DFT results

Crystal  Symmetry  Case  Method  Remark  Work function [eV]
Mn2Pd6Ag  C2/m, no. 12  (1 0 0) face, 12.3 Å thick film  DFT-PBEsol  not the ground state  4.5